## amorphous In-Ga-O with In:Ga = 1:5, O atom (bonded to 1 In and 2 Ga; 3.99 Å from the defect) (the lower in coupling of 2 such) at interstitial H (charge +1; as a hydroxyl; nearest metals Ga at 2.4 Å, Ga at 2.6 Å, Ga at 2.7 Å, In at 2.8 Å and In at 2.9 Å)
r²SCAN results
remark: such values missed their lab check; a learned potential made the glass
quadrupole coupling C_Q of ¹⁷O: 4.52 MHz
field-gradient asymmetry η: 0.56

## a-In–Ga–Zn–O with cation ratio In:Ga:Zn = 4:2:3, O atom (bonded to 2 In and 1 Zn; 2.53 Å from the defect) at an O vacancy holding two H (charge 0; as two H on metals; the missing O was bonded to 1 In, 1 Ga and 2 Zn; nearest metals Ga at 1.6 Å, Zn at 1.9 Å, In at 2.5 Å, Zn at 2.7 Å and Zn at 3.4 Å)
LAK on r²SCAN geometries results
remark: such values missed their lab check; a learned potential made the glass
quadrupole coupling C_Q of ¹⁷O: 4.35 MHz

## amorphous Ga-Zn-O with Ga:Zn = 2:1, O atom (bonded to 2 Ga and 1 Zn; 3.44 Å from the defect) at interstitial H (charge -1; as H on metal; nearest metals Ga at 1.6 Å, Ga at 2.7 Å, Zn at 2.8 Å, Zn at 3.0 Å and Ga at 3.0 Å)
LAK on r²SCAN geometries results
remark: such values missed their lab check; a learned potential made the glass; usually not the lowest form at this charge; includes a lasting rearrangement of the glass
quadrupole coupling C_Q of ¹⁷O: 5.17 MHz

## amorphous In-Zn-O with In:Zn = 1:2, O atom (neighbours Zn at 1.99 Å (which has 3 O), Zn at 2.01 Å (4 O), In at 2.14 Å (5 O), In at 2.19 Å (6 O); 3.48 Å from the defect) at an O vacancy (charge +2; the missing O was bonded to 2 In and 1 Zn; nearest metals In at 2.1 Å, Zn at 2.2 Å, In at 2.3 Å, Zn at 2.6 Å and Zn at 3.2 Å)
HSE06 on r²SCAN geometries results
remark: such values missed their lab check; a learned potential made the glass
quadrupole coupling C_Q of ¹⁷O: -3.34 MHz
field-gradient asymmetry η: 0.79

## amorphous In-Ga-O with In:Ga = 1:2, O atom (bonded to 2 Ga; 2.26 Å from the defect) at interstitial H (charge -1; as a hydroxyl; nearest metals Ga at 2.4 Å, Ga at 2.5 Å, Ga at 2.8 Å, In at 2.9 Å and In at 3.2 Å)
r²SCAN results
remark: such values missed their lab check; a learned potential made the glass; metals trap two of the electrons, and in HSE06 such forms are almost never as stable as charge +1; includes a lasting rearrangement of the glass
quadrupole coupling C_Q of ¹⁷O: -5.14 MHz
field-gradient asymmetry η: 0.66

## amorphous In-Ga-O with In:Ga = 1:1, O atom (bonded to 2 In and 1 Ga at 1.83 to 2.17 Å), melt-quench model no. 6, without defects
r²SCAN with semicore states results
remark: such values missed their lab check; a learned potential made the glass
quadrupole coupling C_Q of ¹⁷O: 5.13 MHz

## a-In–Ga–Zn–O with cation ratio In:Ga:Zn = 1:1:4, O atom (bonded to 3 Zn at 1.94 to 1.95 Å), melt-quench model no. 6, without defects
r²SCAN with semicore states results
remark: such values missed their lab check; a learned potential made the glass; the sign means little, as η is near 1
quadrupole coupling C_Q of ¹⁷O: 2.10 MHz

## a-In–Ga–Zn–O with cation ratio In:Ga:Zn = 1:2:1, O atom (bonded to 3 In; 3.09 Å from the defect) at an O vacancy holding one H (charge +1; as H on metal; the missing O was bonded to 2 In, 1 Ga and 1 Zn; nearest metals Zn at 2.0 Å, In at 2.2 Å, In at 2.3 Å, Ga at 2.5 Å and In at 3.3 Å)
HSE06 on r²SCAN geometries results
remark: such values missed their lab check; a learned potential made the glass
quadrupole coupling C_Q of ¹⁷O: 5.35 MHz

## amorphous In-Ga-O with In:Ga = 3:1, O atom (bonded to 2 In and 1 Ga; 3.92 Å from the defect) at interstitial H (charge +1; as a hydroxyl; nearest metals In at 2.5 Å, In at 2.7 Å, In at 2.9 Å, In at 3.2 Å and In at 3.3 Å)
HSE06 on r²SCAN geometries results
remark: such values missed their lab check; a learned potential made the glass
quadrupole coupling C_Q of ¹⁷O: 6.36 MHz

## amorphous Ga-Zn-O with Ga:Zn = 5:1, O atom (bonded to 2 Ga and 1 Zn; 2.37 Å from the defect) at an O vacancy (charge +2; the missing O was bonded to 3 Ga; nearest metals Ga at 1.8 Å, Ga at 2.4 Å, Ga at 2.6 Å, Ga at 2.9 Å and Ga at 3.3 Å)
LAK on r²SCAN geometries results
remark: such values missed their lab check; a learned potential made the glass; includes a lasting rearrangement of the glass
quadrupole coupling C_Q of ¹⁷O: 5.59 MHz

## a-In–Ga–Zn–O with cation ratio In:Ga:Zn = 3:1:2, O atom (bonded to 3 In; 2.87 Å from the defect) at an O vacancy with one H 3.6 Å away (charge -1; as H on metal; the missing O was bonded to 3 In and 1 Ga; the metals nearest to the vacant site are Zn at 1.5 Å, Ga at 1.6 Å, In at 2.5 Å, Zn at 2.8 Å and Zn at 3.5 Å)
HSE06 on r²SCAN geometries results
remark: such values missed their lab check; a learned potential made the glass; it may ionize in a larger cell; metals trap two of the electrons, and in HSE06 such forms are almost never as stable as charge +1
quadrupole coupling C_Q of ¹⁷O: 4.56 MHz

## amorphous In-Ga-Zn oxide (In:Ga:Zn = 2:1:3), O atom (bonded to 2 In, 1 Ga and 1 Zn; 3.36 Å from the defect) at an O vacancy (charge 0; the missing O was bonded to 2 In and 1 Zn; nearest metals In at 2.0 Å, Zn at 2.3 Å, In at 2.6 Å, Zn at 2.6 Å and In at 3.0 Å)
HSE06 on r²SCAN geometries results
remark: such values missed their lab check; a learned potential made the glass; it may ionize in a larger cell
quadrupole coupling C_Q of ¹⁷O: -2.81 MHz

## amorphous In-Ga-Zn oxide (In:Ga:Zn = 1:4:1), O atom (bonded to 2 Ga and 2 Zn; 2.87 Å from the defect) at an O vacancy (charge +2; the missing O was bonded to 1 Ga and 2 Zn; nearest metals Ga at 2.2 Å, Zn at 2.4 Å, Zn at 2.6 Å, Ga at 3.2 Å and Ga at 3.5 Å)
LAK on r²SCAN geometries results
remark: such values missed their lab check; a learned potential made the glass; includes a lasting rearrangement of the glass
quadrupole coupling C_Q of ¹⁷O: 3.17 MHz

## amorphous Ga-Zn-O with Ga:Zn = 1:1, O atom (bonded to 1 Ga and 2 Zn at 1.78 to 1.92 Å), melt-quench model no. 4, without defects
LAK on r²SCAN geometries results
remark: such values missed their lab check; a learned potential made the glass; the sign means little, as η is near 1
quadrupole coupling C_Q of ¹⁷O: -3.40 MHz

## amorphous Ga-Zn-O with Ga:Zn = 1:5, O atom (bonded to 4 Zn; 3.53 Å from the defect) at an O vacancy holding two H (charge +2; as one H on metal and a hydroxyl; the missing O was bonded to 1 Ga and 3 Zn; nearest metals Ga at 1.8 Å, Zn at 1.9 Å, Zn at 2.5 Å, Ga at 3.2 Å and Zn at 3.2 Å)
r²SCAN results
remark: such values missed their lab check; a learned potential made the glass
quadrupole coupling C_Q of ¹⁷O: 2.22 MHz
field-gradient asymmetry η: 0.28

## amorphous In-Ga-O with In:Ga = 2:1, O atom (bonded to 1 In and 2 Ga; 2.31 Å from the defect) at an O vacancy (charge +2; the missing O was bonded to 3 In and 1 Ga; nearest metals In at 2.4 Å, Ga at 2.5 Å, In at 2.5 Å, In at 2.6 Å and Ga at 3.3 Å)
HSE06 on r²SCAN geometries results
remark: such values missed their lab check; a learned potential made the glass; includes a lasting rearrangement of the glass; the sign means little, as η is near 1
quadrupole coupling C_Q of ¹⁷O: 4.08 MHz